DFT results

HSE06 gives a nitrogen atom occupying an oxygen lattice site in cubic Y₂O₃ [#206] (net spin 1 μB at charge +4 and 2 μB at charge +3, in a metastable form at charge +3) (remark: it has rearranged away from the named sites; one charge is never the lowest (negative U); a lower electronic state was found; the host also self-traps holes; such values missed their lab check) a luminescence band width at 0 K for capture of a hole by the defect with charge +3 of 0.49 eV.
HISS gives a magnesium atom occupying a zirconium lattice site in m-ZrO₂ (net spin 1 μB at charge +1 and 0 μB at charge 0) (remark: the same atoms are lower as another defect; such values missed their lab check) a spectral width of the emission at T = 0 K (e⁻ capture, initial q = +1) of 0.67 eV.
DD-r2SCAN gives a cobalt atom occupying a titanium lattice site in anatase TiO₂ (net spin 1 μB at charge 0 and 2 μB at charge -1, in a metastable form at charge -1) (remark: the same atoms are lower as another defect; a lower electronic state was found; such values missed their lab check) a spectral width of the emission at T = 0 K (e⁻ capture, initial q = 0) of 0.62 eV.
r²SCAN predicts that W on Hf's site next to interstitial H in HfZrO4 [Pc] (net spin 0 μB at charge +3 and 1 μB at charge +2) (remark: the pair isn't bound at some charges; the host also self-traps holes; such values missed their lab check) has a luminescence band width at 0 K for capture of a hole by the defect with charge +2 of 0.50 eV.
HSE06 predicts that Ir on Ga's site in zinc-blende GaP [F-43m] (net spin 3 μB at charge -1 and 2 μB at charge -2) (remark: the spin is unsure; such values missed their lab check) has a spectral width of the emission at T = 0 K (e⁻ capture, initial q = -1) of 0.14 eV and a luminescence band width at 0 K for capture of a hole by the defect with charge -2 of 0.15 eV.
DD-r2SCAN predicts that a complex of a carbon atom occupying an oxygen lattice site and an oxygen vacancy in monoclinic HfO₂ [#14] (on the O site with 3 Hf neighbours at a mean 2.08 Å and the O site with 3 Hf neighbours at a mean 2.08 Å, net spin 1 μB at charge +3 and 0 μB at charge +2, in a metastable form at charge +2) (remark: it has rearranged away from the named sites; one charge is never the lowest (negative U); such values missed their lab check) has a spectral width of the emission at T = 0 K (e⁻ capture, initial q = +3) of 0.46 eV.
HISS predicts that Hf on In's site next to interstitial O in InGaZnO4 [P2/m] (with its cations ordered, on the In site with 6 O neighbours at a mean 2.19 Å, net spin 1 μB at charge +2 and 0 μB at charge +1) (remark: such values missed their lab check) has a spectral width of the emission at T = 0 K (e⁻ capture, initial q = +2) of 0.57 eV.
HSE06 predicts that interstitial N in zinc-blende GaAs [F-43m] (net spin 1 μB at charge 0 and 0 μB at charge -1) (remark: such values missed their lab check) has a luminescence band width at 0 K for capture of a hole by the defect with charge -1 of 0.14 eV.
HSE06 gives a titanium atom occupying a lanthanum lattice site in A-type La₂O₃ (net spin 0 μB at charge -1 and 1 μB at charge -2) (remark: the spin is unsure; a lower electronic state was found; the host also self-traps holes; such values missed their lab check) a luminescence band width at 0 K for capture of a hole by the defect with charge -2 of 0.45 eV.
HISS predicts that interstitial hydrogen in cubic BAs (net spin 1 μB at charge 0 and 0 μB at charge -1, in a metastable form at charge -1) (remark: such values missed their lab check) has a spectral width of the emission at T = 0 K (e⁻ capture, initial q = 0) of 0.13 eV and a luminescence band width at 0 K for capture of a hole by the defect with charge -1 of 0.17 eV.
HISS gives Te on O's site in α-Al2O3 [R-3c] (net spin 0 μB at charge +6 and 1 μB at charge +5) (remark: it has rearranged away from the named sites; the same atoms are lower as another defect; an unsure charge correction; such values missed their lab check) a spectral width of the emission at T = 0 K (e⁻ capture, initial q = +6) of 0.73 eV.
DD-r2SCAN gives Cl on C's site next to interstitial F in 4H-SiC [P63mc] (on the quasi-cubic site of C, net spin 0 μB at charge +2 and 1 μB at charge +1) (remark: such values missed their lab check) a spectral width of the emission at T = 0 K (e⁻ capture, initial q = +2) of 0.29 eV and a luminescence band width at 0 K for capture of a hole by the defect with charge +1 of 0.47 eV.